Simulation summary

Al in Fm-3m, kink in the A step (close-packed, with a square microfacet) on the (111) surface, unreconstructed, from the vicinal (9 7 13) surface with kinks 7.1 Å apart and terraces 9.5 Å wide by RPBE on rescaled PBEsol geometries (remark: the same calculation in r2SCAN+rVV10 missed its lab check; not converged with the slab's thickness or the k-mesh) => kink formation energy E_k 61 meV, mean thermal kink spacing x_0 (independent-kink estimate, 25 °C) 1.8 nm, mean thermal kink spacing x_0 (independent-kink estimate, 200 °C) 0.93 nm, mean thermal kink spacing x_0 (independent-kink estimate, 400 °C) 0.69 nm
cubic Pt in No. 225, kink in a densely packed, square-faceted step of type A on the (111) facet, unreconstructed, from the vicinal (9 7 13) surface with kinks 6.9 Å apart and terraces 9.3 Å wide by RPBE on rescaled PBEsol geometries (remark: the same calculation in r2SCAN+rVV10 missed its lab check) => kink formation energy E_k 153 meV, mean thermal kink spacing x_0 (independent-kink estimate, 25 °C) 53 nm, mean thermal kink spacing x_0 (independent-kink estimate, 200 °C) 6.1 nm, mean thermal kink spacing x_0 (independent-kink estimate, 400 °C) 2.2 nm